Relaxed structures from a DFT study of Ga on Hf's site near the interface of amorphous HfO2 on amorphous InGaZn4O7

They can include metastable forms and reference structures, such as a clean host or a free molecule. Learned potentials proposed many of the starting structures, and made any amorphous part.

A periodic cell (Ga12Hf39In11O157Zn44, charge +1), relaxed in HSE06:
263
Lattice="11 0 0 0 11 0 0 0 26.5684" pbc="T T T"
O 4.711 8.59 0.163
O 2.957 6.554 0.645
O 10.962 7.19 0.595
O 6.05 8.591 0.749
In 1.388 2.563 0.864
O 9.522 9.527 0.943
Zn 0.021 10.816 0.95
Zn 7.266 6.931 1.113
O 1.869 10.001 1.172
O 6.07 5.447 1.337
Zn 5.809 1.872 1.423
Zn 2.743 8.342 1.408
O 5.282 10.973 1.441
O 1.281 4.529 1.467
In 7.817 10.584 1.607
Zn 3.336 0.117 1.924
O 10.797 1.582 2.017
Zn 4.343 6.012 1.974
Zn 10.079 7.935 2.198
O 7.739 1.505 2.303
O 2.587 1.844 2.444
O 5.357 3.18 2.713
O 8.855 4.145 2.698
Zn 6.865 4.329 2.732
O 8.32 7.263 2.743
Zn 5.309 9.217 2.709
Ga 9.258 2.384 2.781
O 4.08 7.796 2.864
Zn 1.396 5.193 3.219
O 6.989 9.933 3.48
O 3.386 5.411 3.632
Zn 0.943 1.825 3.694
O 0.038 6.525 3.669
In 3.645 3.212 3.756
O 10.22 9.18 3.918
O 3.986 10.536 3.86
In 8.97 5.726 4.132
Zn 5.73 0.33 4.367
O 1.643 3.525 4.411
O 9.916 1.875 4.506
Zn 8.19 8.726 4.47
O 7.043 4.873 4.641
Ga 3.536 7.025 4.633
O 2.135 8.374 4.61
Zn 10.125 10.952 4.733
Ga 0.352 7.96 4.787
O 1.286 0.326 5.075
O 4.913 2.07 5.082
Ga 2.748 10.056 5.109
Zn 6.284 3.366 5.503
O 8.232 7.204 5.656
O 5.013 7.411 5.657
Zn 0.99 4.682 5.91
O 9.993 4.969 5.856
Zn 9.522 3.073 6.1
Zn 6.467 6.152 6.086
O 8.852 10.383 6.078
O 2.341 6.084 6.269
O 6.013 10.855 6.308
Ga 1.163 1.361 6.643
O 0.028 7.915 6.582
O 7.73 2.418 6.721
Zn 4.644 1.26 6.807
Zn 5.338 8.989 6.752
O 3.357 9.632 6.822
Ga 7.665 0.509 6.931
O 0.428 3.001 6.918
O 5.325 4.528 6.903
In 9.415 6.564 7.328
O 2.811 1.177 7.431
Zn 10.156 9.568 7.371
Zn 3.668 5.289 7.513
Zn 1.885 7.58 7.609
O 0.062 0.311 7.683
O 7.607 5.527 7.99
O 6.316 8.338 8.347
In 6.555 3.662 8.428
O 5.231 2.015 8.506
Ga 2.664 10.464 8.451
O 7.679 0.25 8.734
Zn 0.62 3.887 8.723
O 10.679 5.589 8.721
O 9.37 8.387 8.745
O 1.439 9.101 8.782
O 2.588 4.15 8.911
O 3.449 6.892 8.855
Zn 3.297 2.353 9.219
Ga 0.237 0.913 9.429
Zn 4.621 8.339 9.469
Zn 5.73 0.538 9.635
In 6.741 6.452 9.628
O 4.181 10.241 9.588
O 2.03 0.749 9.83
O 10.688 2.582 9.816
In 7.691 9.339 9.802
O 5.343 4.897 10.028
In 10.935 8.941 10.284
Zn 8.258 1.351 10.429
O 7.364 3.122 10.397
O 10.107 10.864 10.367
In 3.297 5.506 10.465
Ga 10.282 5.923 10.463
O 8.436 6.109 10.88
O 6.067 7.99 10.853
O 4.073 2.075 11.034
O 0.534 7.131 11.042
O 6.91 10.98 11.088
Zn 5.569 3.343 11.363
O 8.935 8.859 11.482
In 3.328 10.97 11.532
Zn 8.436 4.257 11.636
O 10.439 4.554 11.707
Zn 10.782 2.62 11.776
O 1.591 9.803 11.924
O 3.713 6.931 12.036
O 2.319 4.592 12.095
Zn 2.053 7.956 12.169
Zn 9.428 10.61 12.237
O 9.093 1.592 12.287
Zn 2.767 2.656 12.417
Zn 8.312 7.383 12.554
Ga 5.17 7.944 12.577
O 4.719 9.733 12.579
Zn 6.379 10.775 12.944
O 1.034 1.83 12.984
Zn 0.564 5.438 13.084
O 5.16 4.001 13.168
O 6.549 7.02 13.42
O 3.746 0.935 13.452
O 8.198 4.091 13.563
Zn 3.498 5.082 13.637
Zn 1.05 10.857 13.703
O 6.563 1.604 13.786
O 1.404 7.112 13.777
Ga 8.29 2.263 13.862
O 9.568 6.653 13.882
O 10.21 9.967 13.877
Zn 6.506 5.075 13.981
Zn 10.76 8.117 14.338
O 7.179 9.584 14.288
O 2.976 3.183 14.424
O 10.948 4.261 14.647
Zn 4.082 10.255 14.609
Hf 4.833 2.218 14.684
O 4.527 8.196 14.719
O 2.194 9.714 14.892
Hf 1.15 2.68 14.996
O 9.325 1.523 15.187
Hf 9.299 5.257 15.356
O 3.127 5.745 15.437
Hf 2.59 7.701 15.425
Hf 8.754 10.316 15.38
Hf 6.515 7.839 15.532
O 0.997 0.848 15.611
O 7.285 5.889 15.617
O 4.79 0.68 16.025
O 5.148 3.762 16.036
O 8.486 8.339 16.113
O 0.661 7.939 16.163
O 8.227 3.763 16.252
O 7.555 0.459 16.552
O 10.266 9.989 16.626
O 1.851 3.29 16.821
Hf 1.325 10.264 16.872
O 5.406 6.561 17.024
O 5.88 9.092 17.015
Hf 3.416 4.598 17.106
O 9.844 6.021 17.142
Hf 8.762 2.055 17.226
O 2.913 8.757 17.19
Hf 6.619 4.711 17.377
Hf 10.108 8.034 17.462
Hf 5.869 0.052 17.673
O 1.968 0.669 18.1
O 10.285 3.491 18.071
Hf 4.474 7.912 18.2
O 10.183 1.021 18.306
O 7.278 2.857 18.334
O 2.984 6.187 18.275
Hf 0.943 2.28 18.53
O 4.912 4.24 18.497
O 0.336 9.389 18.669
O 7.72 5.821 18.771
O 8.77 8.653 18.915
O 7.531 0.268 19.009
O 4.745 9.869 18.981
O 5.124 1.472 19.228
O 2.358 3.767 19.224
Hf 9.601 5.068 19.193
O 0.345 6.854 19.363
Hf 9.403 10.588 19.586
O 5.676 7.39 19.802
Hf 4.216 3.209 20.099
Hf 1.906 5.664 20.054
Hf 7.7 7.596 20.233
Hf 7.239 1.972 20.294
O 8.674 3.624 20.39
Hf 1.101 8.73 20.376
O 0.679 1.974 20.544
O 2.835 7.571 20.504
Hf 4.399 10.951 20.583
O 10.991 4.646 20.724
O 2.445 10.257 20.665
O 9.015 1.117 20.84
O 9.049 6.367 20.931
O 5.931 3.385 21.126
O 10.925 10.323 21.084
O 3.367 1.641 21.213
O 3.628 5.012 21.154
O 8.432 9.479 21.294
O 6.219 0.501 21.429
Hf 10.05 2.722 21.568
Hf 4.733 7.382 21.64
Hf 1.617 0.69 21.874
O 4.814 9.416 21.887
O 6.785 7.908 22.114
O 0.017 7.98 22.122
O 1.429 5.974 22.299
Hf 10.29 5.89 22.444
Hf 6.784 9.962 22.582
O 7.924 2.53 22.698
O 5.759 5.876 22.693
Hf 10.016 9.827 22.912
O 10.893 1.196 22.962
Hf 6.599 4.075 22.963
O 1.876 3.361 23.083
Hf 3.088 4.83 23.139
O 1.544 9.739 23.133
O 10.354 3.951 23.188
O 3.555 7.176 23.239
O 8.301 5.522 23.482
O 8.371 10.889 23.534
Hf 1.617 7.686 23.55
O 4.68 3.558 23.668
O 2.373 0.994 23.843
O 8.881 8.272 23.818
Hf 7.056 7.092 24.113
O 5.737 0.758 24.293
O 6.215 9.019 24.411
Hf 0.59 2.535 24.482
Hf 7.82 1.524 24.585
O 0.017 6.752 24.569
Hf 4.015 2.001 24.846
Zn 9.149 4.165 24.885
O 2.469 5.772 24.869
O 10.829 9.658 24.905
O 7.172 3.597 24.962
O 9.561 2.15 25.119
Hf 1.878 10.445 25.115
O 5.481 6.255 25.293
O 2.509 8.459 25.288
Ga 3.839 7.051 25.537
O 2.384 2.957 25.662
O 10.988 4.156 25.746
Hf 9.815 8.095 25.674
O 3.699 0.117 25.818
Hf 5.587 10.338 25.848
O 8.115 7.053 25.959
O 0.801 0.941 26.063
Zn 5.826 4.464 26.173
O 7.365 0.25 26.26
O 5.059 2.674 26.407
Hf 1.083 5.696 26.39

A periodic cell (Ga23Hf79In22O314Zn88, charge +1), relaxed in HSE06:
526
Lattice="11 11 0 -11 11 0 0 0 26.5684" pbc="T T T"
O -6.612 8.633 0.055
O 4.735 8.609 0.217
O 0.015 7.16 0.595
O 2.93 17.49 0.605
O -0.106 18.157 0.554
O 2.971 6.559 0.7
O 6.078 8.599 0.791
In 1.366 2.538 0.852
O -4.218 8.992 0.868
O -1.266 9.521 0.883
O 9.494 9.521 0.946
In 1.488 13.567 0.853
Zn 0.183 10.806 1.026
Zn -0.011 21.817 0.974
Zn -3.665 7.131 1.099
Zn -3.721 17.908 1.112
O -9.205 10.019 1.225
O -4.851 5.591 1.324
Zn -8.186 8.417 1.291
Zn -5.103 12.762 1.34
O -4.909 16.413 1.325
O 1.949 9.989 1.367
O 1.31 4.506 1.466
Zn 2.77 8.317 1.524
O -5.903 10.971 1.458
O 5.358 11.006 1.466
Zn 5.813 12.924 1.486
O 1.269 15.524 1.451
In -3.011 10.517 1.554
In 7.797 10.599 1.608
Zn 4.37 17.037 1.922
O -0.236 1.585 2.02
Zn 4.384 5.982 2.001
Zn 3.419 11.119 1.99
O -0.099 12.6 2.013
Zn -7.752 11.082 2.075
Zn -0.84 7.928 2.201
Zn -0.92 18.939 2.185
O -3.154 12.427 2.283
O 7.714 12.519 2.331
Zn -5.486 9.203 2.418
O 2.681 12.878 2.441
O -8.47 12.853 2.468
O -5.624 14.091 2.617
O -2.123 4.16 2.711
Zn -4.098 4.459 2.731
O 5.366 14.335 2.677
O -2.134 15.112 2.683
Zn -4.127 15.245 2.707
O -2.671 18.244 2.736
Ga -1.757 2.393 2.796
O -2.583 7.262 2.792
O -6.808 7.874 2.76
Zn 5.364 9.171 2.776
Ga -1.679 13.361 2.755
O 4.142 7.752 2.915
Zn 1.445 5.166 3.221
Zn 1.426 16.217 3.205
O 7.027 9.928 3.506
O -3.993 9.968 3.549
O 3.437 5.367 3.645
O 3.403 16.506 3.613
Zn 0.921 1.85 3.715
O 0.106 6.517 3.687
Zn 1.011 12.832 3.7
In -7.314 14.161 3.722
O 0.043 17.514 3.656
In 3.69 14.28 3.77
O -0.741 9.187 3.921
O 4.054 10.512 3.895
O -7.089 10.594 3.948
O -0.761 20.164 3.92
In -2.032 16.702 4.109
In -1.967 5.732 4.154
O 1.674 3.522 4.436
Zn -2.84 8.681 4.414
Zn -5.287 11.232 4.369
Zn 5.79 11.327 4.384
O 1.693 14.552 4.405
O -1.089 1.881 4.517
Zn 8.232 8.714 4.479
O -1.028 12.873 4.492
Ga 3.68 18.181 4.46
O 2.172 8.365 4.603
O -3.967 15.857 4.606
O 2.171 19.354 4.612
O -3.919 4.902 4.661
Ga 3.553 6.981 4.673
Zn 10.144 10.942 4.741
Zn -0.899 10.951 4.709
Ga 0.385 7.97 4.795
Ga 0.381 18.934 4.782
O 4.969 13.089 5.05
Ga 2.779 10.042 5.114
O -9.766 11.312 5.108
O 1.345 11.332 5.066
O -6.055 13.065 5.067
Ga -8.287 10.057 5.17
Zn -4.696 14.352 5.498
Zn 6.328 14.389 5.509
O -5.96 7.431 5.647
O -2.769 18.183 5.649
O -2.738 7.218 5.679
O 5.031 7.403 5.687
O -1.028 15.943 5.843
Zn 1.022 4.68 5.913
O -0.974 4.976 5.88
Zn 0.966 15.659 5.926
Zn -1.462 3.079 6.114
Zn -4.506 6.171 6.104
O -2.11 10.431 6.117
O 8.857 10.387 6.082
Zn -1.472 14.043 6.089
Zn -4.52 17.135 6.07
O 2.382 6.091 6.258
O 6.02 10.866 6.33
O -4.999 10.857 6.356
O 2.221 17.013 6.442
O 0.069 7.925 6.594
Ga 1.191 12.343 6.639
O 0.007 18.925 6.566
Ga 1.154 1.358 6.665
O -3.263 13.421 6.731
O 7.746 13.426 6.733
Zn -5.662 9.001 6.764
Zn 5.349 8.99 6.763
O 3.349 9.596 6.84
Zn -6.364 12.273 6.79
Zn 4.667 12.299 6.791
O 0.433 3.003 6.934
O -7.656 9.609 6.863
Ga -3.342 11.512 6.941
Ga 7.68 11.516 6.941
O 0.425 13.967 6.921
O -5.657 15.523 6.9
O 5.328 15.534 6.907
In -1.564 6.578 7.34
In -1.578 17.551 7.314
Zn -0.836 9.571 7.365
O -8.19 12.166 7.433
O 2.846 12.173 7.427
Zn -0.843 20.563 7.374
Zn 3.693 5.287 7.518
Zn 3.654 16.274 7.512
Zn 1.936 7.617 7.594
O 0.057 0.307 7.708
O 0.143 11.27 7.704
Zn 1.845 18.523 7.666
O -3.388 5.537 7.996
O -3.385 16.526 7.996
O -4.676 8.339 8.36
O 6.326 8.348 8.36
In -4.431 14.657 8.423
In 6.557 14.677 8.442
Ga -8.344 10.445 8.466
Ga 2.671 10.47 8.457
O -5.769 13.02 8.503
O 5.245 13.025 8.508
Zn 0.622 3.89 8.734
O -0.323 5.586 8.736
O -3.316 11.258 8.748
O 7.691 11.255 8.743
Zn 0.639 14.892 8.717
O -0.325 16.585 8.723
O -1.614 8.395 8.751
O 1.486 9.084 8.831
O -1.63 19.385 8.753
O 1.428 20.077 8.802
O 2.593 4.151 8.903
O 3.471 6.89 8.855
O 2.598 15.132 8.949
O 3.474 17.888 8.899
Zn -7.7 13.348 9.21
Zn 3.315 13.347 9.231
Ga 0.235 0.912 9.449
Ga 0.253 11.92 9.436
Zn -6.377 8.345 9.482
Zn 4.623 8.35 9.475
In -4.264 6.463 9.632
O -6.819 10.242 9.603
O 4.194 10.251 9.591
Zn -5.27 11.537 9.625
Zn 5.738 11.542 9.633
In -4.263 17.454 9.623
O -0.31 2.583 9.826
In -3.303 9.345 9.805
In 7.692 9.34 9.806
O -8.971 11.74 9.835
O 2.048 11.76 9.839
O -0.306 13.586 9.808
O -5.66 15.898 10.025
O 5.36 15.894 10.048
In -0.052 8.948 10.285
In -0.079 19.937 10.295
O -0.878 10.871 10.374
O 10.105 10.865 10.388
Zn -2.748 12.354 10.435
Zn 8.26 12.355 10.433
O -3.638 14.124 10.399
O 7.37 14.124 10.405
In 3.297 5.506 10.46
Ga -0.722 5.93 10.473
In 3.312 16.499 10.483
Ga -0.729 16.92 10.461
O -2.568 6.12 10.885
O -4.933 7.996 10.868
O 6.055 7.982 10.86
O -2.574 17.111 10.884
O -6.936 13.08 11.032
O 0.526 7.135 11.059
O -4.097 10.983 11.091
O 6.911 10.982 11.093
O 4.088 13.077 11.051
O 0.518 18.126 11.057
Zn -5.437 14.344 11.353
Zn 5.578 14.343 11.384
O -2.064 8.869 11.484
In -7.673 10.973 11.537
In 3.328 10.975 11.536
O -2.076 19.859 11.491
Zn -2.57 4.268 11.638
Zn -2.575 15.261 11.641
O -0.57 4.56 11.715
O -0.575 15.553 11.708
Zn -0.231 2.627 11.784
Zn -0.225 13.624 11.768
O -9.406 9.8 11.932
O 1.592 9.807 11.93
O 2.303 4.594 12.08
O 3.705 6.916 12.059
O 2.309 15.599 12.104
O 3.715 17.918 12.075
Zn 2.049 7.959 12.177
Zn -1.569 10.617 12.238
Zn 9.409 10.613 12.245
Zn 2.053 18.95 12.167
O -1.913 12.598 12.291
O 9.083 12.598 12.294
Zn -8.242 13.664 12.411
Zn 2.759 13.665 12.412
Zn -2.69 7.395 12.555
Ga 5.162 7.946 12.582
Ga -5.832 7.951 12.587
O -6.284 9.739 12.591
O 4.712 9.734 12.577
Zn -2.703 18.38 12.557
Zn -4.62 10.778 12.945
Zn 6.365 10.786 12.946
O 1.027 1.832 12.98
O 1.027 12.834 12.975
Zn 0.55 5.451 13.09
Zn 0.557 16.443 13.078
O -5.85 15.003 13.157
O 5.151 15.015 13.183
O -4.449 7.034 13.427
O 6.536 7.021 13.428
O -7.265 11.942 13.451
O 3.732 11.934 13.462
O -2.813 4.102 13.562
Zn 3.494 5.105 13.606
O -2.817 15.095 13.567
Zn -9.957 10.857 13.7
Zn 1.047 10.863 13.698
Zn 3.484 16.098 13.654
O 1.388 7.122 13.783
O -4.444 12.609 13.785
O 6.543 12.619 13.785
O 1.398 18.116 13.779
O -1.442 6.661 13.89
O -0.797 9.974 13.883
Ga -2.717 13.266 13.869
Ga 8.271 13.274 13.861
O -1.444 17.655 13.883
O -0.797 20.97 13.878
Zn -4.499 5.092 13.98
Zn -4.513 16.074 13.99
O -3.82 9.592 14.293
O 7.164 9.594 14.287
Zn -0.249 19.117 14.331
O 2.966 3.194 14.42
Zn -0.253 8.126 14.352
O 2.961 14.192 14.412
O -0.065 4.267 14.65
Zn -6.92 10.264 14.613
Zn 4.069 10.259 14.612
O -0.068 15.262 14.638
O -6.475 8.204 14.728
O 4.512 8.206 14.72
Hf -6.177 13.227 14.674
Hf 4.812 13.233 14.692
O -8.808 9.729 14.898
O 2.179 9.713 14.89
Hf 1.139 2.686 14.986
Hf 1.138 13.688 14.99
O -1.684 12.529 15.196
O 9.304 12.53 15.183
Hf -1.718 16.252 15.349
Hf -1.711 5.268 15.364
O 3.122 5.752 15.408
Hf 2.575 7.705 15.429
Hf -2.248 10.329 15.387
Hf 8.74 10.323 15.377
Hf 2.586 18.714 15.423
Hf 6.497 7.842 15.538
Hf -4.479 7.853 15.533
O 3.105 16.756 15.467
O -3.724 5.9 15.618
O -10.022 11.857 15.607
O 0.989 11.852 15.598
O -3.729 16.893 15.622
O -6.219 11.693 16.025
O 4.774 11.687 16.024
O -5.856 14.772 16.018
O -2.517 8.35 16.125
O 5.105 14.766 16.058
O -2.528 19.344 16.106
O -2.795 3.772 16.242
O 0.647 7.937 16.173
O 0.655 18.951 16.155
O -2.793 14.76 16.251
O -3.46 11.47 16.55
O -0.738 9.995 16.631
O 7.544 11.46 16.555
O -0.747 20.996 16.619
O 1.834 3.301 16.812
O 1.833 14.306 16.811
Hf -9.688 10.271 16.868
Hf 1.318 10.275 16.869
O -5.596 6.575 17.025
O 5.379 6.569 17.018
O -5.117 9.109 17.015
O 5.865 9.096 17.015
Hf 3.401 4.606 17.074
Hf 3.392 15.618 17.144
O -1.166 17.021 17.128
O -1.174 6.034 17.151
O -8.088 8.757 17.195
O 2.897 8.777 17.186
Hf -2.263 13.062 17.245
Hf 8.742 13.07 17.217
Hf -4.396 4.721 17.382
Hf -4.396 15.716 17.377
Hf -0.903 19.034 17.446
Hf -0.894 8.045 17.487
Hf -5.14 11.076 17.676
Hf 5.85 11.054 17.667
O -0.744 3.505 18.062
O -9.059 11.684 18.096
O 1.965 11.691 18.079
O -0.734 14.498 18.07
O 2.949 6.191 18.233
Hf -6.506 7.931 18.19
Hf 4.44 7.914 18.204
O -0.844 1.028 18.295
O -0.826 12.03 18.302
O 7.253 13.854 18.325
O 2.996 17.219 18.34
O -3.735 13.884 18.354
Hf 0.916 2.299 18.516
Hf 0.928 13.287 18.519
O -6.118 15.244 18.476
O 4.903 15.267 18.517
O 0.334 20.378 18.642
O 0.328 9.414 18.676
O -3.313 5.818 18.763
O -3.29 16.827 18.755
O -2.246 8.68 18.934
O -2.236 19.655 18.9
O -6.26 9.883 18.975
O 4.728 9.875 18.973
O -3.467 11.312 19.007
O 7.494 11.267 19.014
O 2.325 3.779 19.223
Hf -1.442 5.089 19.19
O -5.905 12.484 19.214
O 5.106 12.483 19.224
O 2.347 14.787 19.198
Hf -1.409 16.079 19.188
O 0.316 17.837 19.344
O 0.329 6.889 19.357
Hf -1.602 10.607 19.596
Hf 9.365 10.6 19.561
O -5.353 7.436 19.849
O 5.669 7.387 19.777
Hf 1.888 5.682 20.038
Hf -6.81 14.222 20.082
Hf 4.199 14.217 20.101
Hf 1.866 16.662 20.08
Hf -3.323 18.604 20.214
Hf -3.314 7.679 20.303
Hf -3.77 12.985 20.329
Hf 7.212 12.982 20.297
O -2.352 3.635 20.369
O 2.852 7.602 20.42
Hf 1.106 8.76 20.381
O -2.326 14.631 20.412
Hf 1.061 19.737 20.365
O 0.643 1.997 20.526
O 0.669 12.964 20.526
O -8.59 10.253 20.626
O 2.427 10.312 20.616
Hf -6.634 10.966 20.569
Hf 4.381 10.965 20.569
O -0.034 4.675 20.712
O -0.025 15.638 20.721
O 2.752 18.543 20.654
O 8.986 12.123 20.828
O -1.97 6.411 20.934
O -1.983 12.131 20.86
O -1.987 17.364 20.915
O 3.62 5.047 21.115
O -0.08 10.336 21.085
O -5.091 14.421 21.093
O 5.907 14.397 21.13
O -0.121 21.326 21.053
O -7.675 12.646 21.191
O 3.366 12.663 21.211
O 3.537 15.936 21.228
O -2.588 9.521 21.32
O 8.374 9.473 21.26
O -4.818 11.505 21.413
O 6.193 11.516 21.441
Hf -0.985 2.736 21.561
Hf 4.703 7.381 21.606
Hf -0.932 13.733 21.562
Hf -6.283 7.408 21.687
Hf -9.433 11.684 21.834
O 4.798 9.418 21.854
O -6.257 9.45 21.911
Hf 1.626 11.716 21.891
O 6.746 7.878 22.102
O 0.015 8.018 22.13
O -0.048 18.966 22.069
O -4.247 7.999 22.16
O 1.437 6.012 22.271
O 1.373 16.92 22.329
Hf -0.683 5.899 22.421
Hf -0.808 16.894 22.475
O -5.214 5.908 22.638
Hf 6.749 9.945 22.557
O 5.651 5.861 22.714
Hf -4.358 10.051 22.718
O -3.172 13.496 22.683
O 7.897 13.561 22.676
O -0.139 1.231 22.923
Hf -1.06 9.868 22.876
O 1.651 14.179 22.933
Hf -4.417 15.077 22.945
Hf -1.042 20.829 22.887
O -0.139 12.111 22.989
Hf 6.539 15.086 22.975
O 1.927 3.444 23.123
Hf 3.174 4.891 23.139
O -9.54 9.747 23.086
O 1.727 9.736 23.067
Hf 2.853 15.626 23.136
O -0.617 3.961 23.169
O 3.513 7.193 23.184
O -0.754 14.95 23.2
O -2.774 16.546 23.439
O 3.567 18.335 23.36
O -2.685 5.481 23.452
O 8.325 10.903 23.483
Hf 1.533 18.693 23.476
Hf 1.603 7.719 23.552
O -2.677 10.875 23.611
O -6.303 14.512 23.645
O 4.585 14.548 23.646
O -2.112 8.281 23.832
O -8.711 12.014 23.796
O 2.444 11.995 23.836
O -2.179 19.275 23.781
Hf -3.841 7.086 24.097
Hf 6.998 7.096 24.113
O -5.251 11.581 24.203
O 5.723 11.791 24.333
Hf 0.62 2.553 24.442
O 6.175 9.033 24.403
O -4.892 8.898 24.486
Hf 0.489 13.454 24.527
O -0.076 17.745 24.492
O 0.035 6.721 24.563
Hf -3.275 12.521 24.639
Hf 7.829 12.531 24.567
O -0.063 9.581 24.783
Hf -7 12.933 24.809
O 2.406 16.726 24.811
Zn -1.835 4.172 24.857
O 2.524 5.774 24.896
Hf 4.055 12.993 24.894
Zn -1.886 15.151 24.912
O -0.305 20.726 24.858
Hf 1.934 10.436 25.039
O -3.816 14.631 24.96
O 7.149 14.562 24.952
O -1.439 2.177 25.082
Hf -9.203 10.455 25.09
O -1.481 13.1 25.131
O -5.382 6.149 25.243
O 5.454 6.255 25.312
O 2.544 8.466 25.299
O 2.111 19.411 25.286
Hf -7.088 7.16 25.429
Ga 3.834 7.067 25.612
O 2.347 13.997 25.572
Hf -1.22 19.113 25.641
O 2.414 2.894 25.671
O 0.02 4.133 25.745
Hf -1.123 8.086 25.68
O -7.335 11.046 25.689
O -0.053 15.145 25.732
O -2.776 6.968 25.927
Hf 5.603 10.344 25.872
O 3.709 11.122 25.87
O -2.919 18.073 25.935
Hf -5.446 10.212 26.002
O 0.756 0.938 26.051
O 0.852 11.907 26.052
O 7.394 11.247 26.238
Zn -5.199 15.43 26.177
O -3.756 11.437 26.331
O -5.888 13.596 26.313
Zn 5.938 15.456 26.251
Hf 1.115 5.668 26.389
Hf 1.05 16.689 26.376
O 5.032 13.725 26.467
